[PBE0-D3(BJ)//ωB97X-D3(BJ)] the gas-phase dissociative electron attachment e⁻ + LaCl2(NEtMe) → LaCl(NEtMe)⁻ + Cl (remark: not checked against measurements): thermochemical threshold Eth(0 K) = 4.56 eV
[scalar-relativistic ωB97M-V] two-atom system of uncharged C and Sr in free space, lowest potential curve found, separated-atom asymptote set to zero (remark: not checked against measurements): interaction energy at a separation of 1.5 Å = 3.360 eV, interaction energy at a separation of 1.6 Å = 1.818 eV, interaction energy at a separation of 1.8 Å = 0.200 eV, interaction energy at a separation of 2 Å = -0.974 eV
[LAK on r2SCAN geometries] amorphous phase of In-Ga-Zn-O with 3:2:1 cation stoichiometry, In atom (neighbours O at 2.03, 2.11, 2.21 and 2.62 Å; nearest metal Ga at 3.37 Å; 1.85 Å from the defect) with the most spin in its sphere at an O vacancy (charge +1; the missing O was bonded to 2 In and 1 Ga; nearest metals In at 1.8 Å, In at 2.1 Å, Ga at 2.3 Å, In at 3.0 Å and Ga at 3.4 Å) (remark: a learned potential made the glass; it may ionize in a larger cell; this form is never the stable one in HSE06): s-orbital spin population in the atom's PAW sphere = 0.154 electrons, α minus β p-electron population in the atom's PAW sphere = 0.096 electrons, spin-up minus spin-down d occupation in the atom's PAW sphere = -0.003 electrons
[collision-limit rate theory on ωB97M-V//ωB97X-D3(BJ)] vapor-phase conversion of Hf(CH3O)4 and Al(CH3)3 into Hf(CH3O)3(CH3) and Al(CH3O)(CH3)2 by exchange of ligands (remark: not checked against measurements; no saddle was found, and the real rate may be far lower; one step's saddle wasn't found in DFT; the pair may be trapped as a complex): upper bound on log10(reaction probability per collision) at 100 °C (high-pressure limit) = -2.3, upper bound on log10(reaction probability per collision) at 200 °C (high-pressure limit) = -1.5, upper bound on log10(reaction probability per collision) at 300 °C (high-pressure limit) = -1.0, upper bound on log10(reaction probability per collision) at 400 °C (high-pressure limit) = -0.7
[B3LYP-D4/C-PCM] the fifth transition state in the aqueous cleavage of the Si-N bond of Si(NH2)2(OH)-NHSiH3 (a cluster model of silicon nitride) by two HF, 3 further explicit waters, etchant at 1 mol/L, its parts already together, associative path; at this point: H transfer: Si-N bond distance (bond to the leaving group) = 1.998 Å, magnitude of the unstable-mode frequency = 1001 cm⁻¹
[ωB97X-D3(BJ)] gaseous Mn(O2CH)2, name: bis(formato)manganese: energy of zero-point vibrations = 1.290 eV
[r2SCAN+rVV10] a-Si3N4 surface bearing 4.3 NH2 groups and 4.3 NH groups per nm², reaction triazole → C2H2N3* + H* (by N-H scission, opening one of the surface's Si-N bonds; triazole = 1,2,4-triazole), 1.16 nm² supercell (remark: this method missed its lab check on barriers; a lower path may exist; an unconfirmed saddle; its edge-sharing tetrahedra may be unusually reactive; one patch of a glass that a learned potential made; the slab has a lower form): ΔE‡ (from the adsorbed state) = 0.87 eV, ETS relative to the separated reactants = -0.22 eV
[unimolecular rate theory on r2SCAN-D4//PBE0-D3(BJ)] gaseous Al(dmap)I2, 10 Pa in 100 Pa of N2, dmap: 1-dimethylamino-2-propoxide (remark: the same calculation in ωB97M-V missed its lab check on main-group rates): log10 k_uni (k_uni in s⁻¹, summed over all one-step decomposition channels) at 100 °C = -18.8, log10 k_uni (k_uni in s⁻¹, summed over all one-step decomposition channels) at 200 °C = -10.7, log10 k_uni (k_uni in s⁻¹, summed over all one-step decomposition channels) at 300 °C = -5.4, log10 k_uni (k_uni in s⁻¹, summed over all one-step decomposition channels) at 400 °C = -1.7, temperature giving a total first-order rate constant of 0.01 s⁻¹ for one-step unimolecular decomposition = 390 °C